Calculated properties

Within r2SCAN, the La5Si3/Ga2AsSb(001) interface is found to have an interface energy of -1.56 J/m². Cr on Hf's site in amorphous HfO2 (mean over sites) was studied in HSE06 (remark: this method failed its lab check; a learned potential made the glass), where its transition level above valence band (+2/0) equals 1.42 eV and its transition level below conduction band (+2/0) equals 4.19 eV. InAs0.6875Sb0.3125/In0.9375Al0.0625As on GaSb(001) was studied in HSE06 + spin-orbit coupling, where its electron barrier from the first layer into the second equals -0.075 eV and its calculated first layer's gap equals 0.097 eV. NiRh8 (I4/mmm) was studied in r2SCAN + spin-orbit coupling, where its orbital moments (spins along [110], Ni) equals 0.050 μB. La2Au6Al3 (R-3c) was studied in r2SCAN, where its quadrupole coupling size (Au) equals 207 MHz and its highest NQR line (Au) equals 112 MHz. Within r2SCAN, Hf2NbPd (P4/mmm) is found to have a universal anisotropy index of 4.3. Within r2SCAN, amorphous SiO2 with a W3Ta overlayer (remark: a learned potential made the glass) is found to have a unrelaxed work of separation of 1.925 J/m². Within r2SCAN+rVV10 with HSE06 band edges, Pbam Bi2Al4O9(010) on R-3m Bi2Te2S(0001) is found to have a conduction offset (film less substrate) of 2.68 eV. Within HSE06 + spin-orbit coupling, LaSiP3 (P21/c) is found to have a undoped Seebeck coefficient with scattering by density of states (600 K) of -971 μV/K. C4H4Li2O6 (C2221) (absolute temperature 300 K) was studied in r2SCAN+rVV10, where its frequency below which heat is carried (90%) equals 158 cm-1. TiF2 (Pc) was studied in HSE06, where its calculated band gap equals 1.83 eV. Within r2SCAN, Ca2IrO4 (P-62m) is found to have a field gradient Vzz (Ir) of -12.1 ×10²¹ V/m², a field gradient's asymmetry (Ir) of 0.48, a quadrupole coupling size (Ir) of 238 MHz and a highest NQR line (Ir) of 123 MHz. A substitutional magnesium impurity at the scandium site in Y3ScO6 (Cmc21) (at the allowed chemical potentials that minimize its formation energy) was studied in r2SCAN with HSE06 band edges, where its formation energy with Fermi level in mid gap equals -0.39 eV. Within r2SCAN, 197Au Mössbauer spectroscopy of Sr3Au6Sn2Si (P-3m1) is found to have a quadrupole splitting (Au) of -3.31 mm/s, a field gradient Vzz (Au) of -31.0 ×10²¹ V/m² and a field gradient's asymmetry (Au) of 0.20. Palladium at an interstitial site in anatase (TiO2) was studied in r2SCAN with HSE06 band edges, where its zero phonon line (hole capture at charge +3) equals 1.88 eV. Ca8Pt2Ge (Cm) was studied in r2SCAN, where its field gradient Vzz (Pt) equals -13.1 ×10²¹ V/m² and its field gradient's asymmetry (Pt) equals 0.41. Within r2SCAN + spin-orbit coupling, LaMnPt2 (R-3m) is found to have a magnetic anisotropy constant of 1.36 MJ/m³ and a magnetic anisotropy energy of 0.72 meV per magnetic atom. Rb2P3 (Fmmm) was studied in HSE06 + spin-orbit coupling, where its undoped Seebeck coefficient (600 K) equals -27 μV/K and its undoped Seebeck coefficient (900 K) equals 64 μV/K. Within r2SCAN + spin-orbit coupling, Mn3Zn2Ga2 (C2/m) is found to have a magnetic anisotropy constant of 0.15 MJ/m³, a magnetic anisotropy energy of 0.030 meV per magnetic atom, a magnetic anisotropy field of 0.31 T, a magnetic hardness parameter of 0.36 and a bound on the energy product of 216 kJ/m³. Within r2SCAN with HSE06 band edges, a substitutional chlorine impurity at the oxygen site in rock-salt SrO (remark: further charges may be stable) is found to have a transition level above valence band (+1/0) of 4.77 eV. Hole carriers in K(HF)(H2PO4) (P21/c) was studied in r2SCAN + spin-orbit coupling (remark: The holes are so heavy that they may hop rather than move in bands, which the calculation assumes), where its highest power factor over relaxation time (300 K) equals 2.9 ×10¹⁰ W/(m K² s) and its highest power factor over relaxation time (900 K) equals 2.4 ×10¹⁰ W/(m K² s). Within r2SCAN with HSE06 band edges, a native mercury interstitial in Hg2ZnS3 (Cmc21) (at the allowed chemical potentials that minimize its formation energy) (remark: further charges may be stable) is found to have a formation energy with Fermi level at valence band top (charge +2) of -0.55 eV, a formation energy with Fermi level at valence band top (charge +1) of 0.69 eV and a formation energy with Fermi level at valence band top (charge 0) of 1.94 eV. Within GW (G0W0 from r2SCAN), AgNb3O8 (Ibam) is found to have a calculated band gap of 3.47 eV. Ba4Zn3Ga2 (C2/m) was studied in r2SCAN, where its energy above hull equals 76 meV/atom, its cohesive energy equals 2.29 eV/atom, its states at Fermi level equals 0.59 per eV per atom, its unenhanced Sommerfeld coefficient equals 12.60 mJ/(mol K²) and its density equals 5.21 g/cm³. Ba5Si2Bi (I4/mcm) was studied in r2SCAN, where its band centre from the valence band top (filled shells, Bi 6p) equals -2.00 eV. Pd2PtAg2Au2 (C2/m) was studied in r2SCAN, where its field gradient Vzz (Au) equals -5.20 ×10²¹ V/m², its field gradient's asymmetry (Au) equals 0.17, its quadrupole coupling size (Au) equals 68.8 MHz and its highest NQR line (Au) equals 34.5 MHz. ZrTaFeRu (P4mm) was studied in r2SCAN + spin-orbit coupling, where its magnetic anisotropy constant equals -0.039 MJ/m³ and its magnetic anisotropy energy equals -0.015 meV per magnetic atom. Within r2SCAN+U, BaLa3Ti4O12 (P1) is found to have an electron effective mass of 2.00 m_e. Ca2CoRuO6 (P-1) was studied in r2SCAN+U, where its field gradient Vzz (Ca) equals -2.80 ×10²¹ V/m², its field gradient's asymmetry (Ca) equals 0.63, its quadrupole coupling size (Ca) equals 2.76 MHz, its highest NQR line (Ca) equals 0.566 MHz, its field gradient Vzz (Co) equals 14.6 ×10²¹ V/m² and its field gradient's asymmetry (Co) equals 0.04. Within r2SCAN + spin-orbit coupling, YMnRhGe2 (I-4m2) is found to have a magnetic anisotropy constant of 0.029 MJ/m³ and a magnetic anisotropy energy of 0.016 meV per magnetic atom. Within HSE06, Tl2Hg2NiCl8 (C2/m) is found to have a sizes of the largest moments within atomic spheres (Ni) of 1.69 μB. MgGeAs2(001) [I-42d] deposited on InAs(100) [F-43m] was studied in r2SCAN+rVV10, where its work of separation equals 1.77 J/m² and its interface dipole equals -0.03 eV.